DFT results

CH2CHCC on Si/Ti-terminated Ti5Si3(0001)
functional: rev-vdW-DF2
remark: the program warned about an electronic state
minimum adsorbate–surface C–Si distance: 1.82 Å
minimum adsorbate–surface C–Ti distance: 2.08 Å
maximum C-C bond length within the adsorbate: 1.44 Å
longest intra-adsorbate C-H bond length: 1.10 Å

gaseous TiO, name: titanium monoxide
functional: r2SCAN-D4//ωB97X-D3(BJ)
EA (adiabatic): 0.93 eV

RhAl (rhodium aluminide) [Pm-3m], bismuth diffusion via vacancies, substitutional on the Al site, paired with V_Al
functional: RPBE on r2SCAN geometries
remark: not checked against measurements; an upper bound; activation energies built on it missed their lab check
migration barrier in all three dimensions: 2.02 eV
highest transition-state energy among the impurity hops, referenced to the ground-state impurity–vacancy complex: 1.48 eV

pristine monoclinic HfO2(-111), O atom (bonded to H and O; donating an H bond to O) of intact adsorbed H2O2, surface concentration Γ = 0.76 nm⁻²
functional: r2SCAN ΔSCF on r2SCAN+rVV10 geometries
remark: its lab check passed, but had no case like this; at best metastable, as a reacted form is lower
initial-state component of the O 1s binding energy shift with respect to the substrate line: 1.48 eV

bare TiSi2 (001) substrate (C54 phase), surface Ti atom (bonded to H and 8 Si, and to Si of the adsorbate; 0.1 Å below the adsorbate-free surface's top heavy atom) beside intact adsorbed SiH2(NHtBu)2, surface concentration Γ = 0.64 nm⁻²
functional: r2SCAN+rVV10
remark: the thin slab distorts; the surface is metastable, as it has a lower form; at best metastable, as a reacted form is lower
length of the Ti–H bond: 1.94 Å
minimum bond distance r_min(Ti–Si): 2.51 Å
longest Ti-Si bond distance: 2.85 Å
Ti(surface)-Si(adsorbate) bond distance: 2.87 Å

bare (110) surface of InAs, etch step HCl(g) → Cl (on 1 In) + H (on 1 As) (HCl splitting its H-Cl bond, starting over In and As), 1.57 nm² surface cell
functional: r2SCAN+rVV10
remark: charges from the smooth valence density
Σq_Bader (gas-derived atoms, TS): -0.21 e
net Bader charge on the atoms originating from the gas, with the products adsorbed: -0.83 e

Ag [Fm-3m], free-standing 1.19 nm thick (111) film, 5 atomic layers, with 6.9 Cl atoms/nm² adsorbed in an ordered layer on the top face
functional: r2SCAN
remark: this method missed its lab check on elements' work functions
electron work function W, mean of the top and bottom sides: 5.24 eV

m-zirconia, (Sc_Zr + F_O) complex, charge +1, spin 1/2, on the O site with 3 Zr at a mean 2.09 Å, about C1 symmetry, nucleus: Sc with 6 O at 2.08 to 2.22 Å and 1 F at 2.19 Å, part of the defect, 2.16 Å from the atom with the most spin
functional: DD-PBE0 on HSE06 geometries
remark: not checked against measurements
nuclear quadrupole coupling constant of ⁴⁵Sc: -16.1 MHz

W(110) with a terrace Br density of 0.9 per nm², etch step *WBr4 + *Br → WBr5(g) (the W is an adatom, and takes Br from the terrace), 1.13 nm² surface cell
functional: RPBE//r2SCAN+rVV10
remark: not checked against measurements; its electronic state is in doubt; the open-shell product is less sure
energy to desorb the gaseous product from its lowest-energy adsorbed form found: 3.82 eV

aqueous-phase Si–N bond scission by HF + H3O⁺ in the SiCN model cluster SiF3-NHCH3, associative reaction path, 1 M etchant as a preformed complex, 3 added explicit waters
functional: ωB97M-V/SMD//B3LYP-D4
remark: this method missed its lab check; no saddle was found, so a constrained structure stands in for it
electronic energy of transition state 1 (silicon–oxygen bond formation) referenced to the infinitely separated reactants: -22.5 kJ mol⁻¹
electronic energy of transition state 2 with respect to the isolated reactants, Si-F formation and H transfer: -93.7 kJ mol⁻¹

V_O+NH near the interface of amorphous Al2O3 on amorphous InGaZnO4, z = 0.7 Å into amorphous InGaZnO4, with z = 0 at interface 2
functional: TASK
remark: one site in one model; a metastable level in HSE06; the glass itself may hold the carrier; the passivant doesn't stay bonded at the defect; includes a wider rearrangement of the stack; an unsure charge correction; the same calculation in HSE06 missed its lab check
ε(+6/+4) − E_VBM, a-InGaZnO4: 0.31 eV

a single Hf adatom at an A step (with a square microfacet) of Ir(111)
functional: transition-state theory on r2SCAN+rVV10
remark: this method missed its lab check on barriers
hop frequency per pathway on the terrace at 25 °C: 52000 s⁻¹
hop frequency per pathway on the terrace at 100 °C: 1.8e+06 s⁻¹
hop frequency per pathway on the terrace at 250 °C: 9.8e+07 s⁻¹
hop frequency per pathway on the terrace at 400 °C: 9e+08 s⁻¹

T-phase (P4mm) BaTiO3 (001) layer between two grounded V (001) contacts, 17 cation planes thick, ending in BaO, bcc V strained to fit the film, started as one domain, polarity named as it started
functional: LDA on r2SCAN+rVV10 geometries
remark: not checked against measurements; the electrode is strained by up to 5.9%; the film split into two opposed domains, so its polarization and field are only means; carriers spilled into the film in r2SCAN+rVV10, so barriers and fields reflect a pinned band edge, not the interface; rough, as the potential in the film isn't linear
out-of-plane electric field in the film (negative when opposite to the polarization): -0.1 MV/cm

hydroxylated hexagonal La2O3(0001), with 10.0 OH per nm², Cl atom (bonded to La of the surface; accepting 3 H bonds from O) of reacted Cl2 (split into 2 × Cl (on La)), coverage 0.83 per nm²
functional: r2SCAN ΔSCF on r2SCAN+rVV10 geometries
remark: its lab check passed, but had no case like this; one of several forms of this termination; the surface is metastable, as it has a lower form; other products may be lower; a little less sure, as it converged slowly
Cl 2p3/2 binding energy (referenced to the vacuum level of the adsorbate-free surface, calibrated to one measured line): 201.05 eV

α-alumina, (Mg_Al + C_Al) complex, charge +2, spin 1, about C1 symmetry, nucleus: O with 4 Al at 1.86 to 2.03 Å, 2.5 Å from the atom with the most spin
functional: r2SCAN on HSE06 geometries
net unpaired spin inside the atomic Voronoi polyhedron: 0.124 electrons

surface reaction RhH(PF3)4_ads → Rh(PF3)4_ads + H_ads on Rh(111) with 7.6 × 10¹⁴ cm⁻² of preadsorbed H, surface cell area 1.57 nm²
functional: harmonic transition-state theory on rev-vdW-DF2
remark: this method missed its lab check on clean surfaces' barriers; may be too fast, as any rise to the separated fragments isn't counted
log10 of the forward rate constant in s⁻¹ at 200 °C: 11.6
log10 of the forward rate constant in s⁻¹ at 300 °C: 11.8
log10 of the forward rate constant in s⁻¹ at 400 °C: 12.0
log10 of the reactive sticking probability at 300 °C, assuming no blocking by the layer: 0.0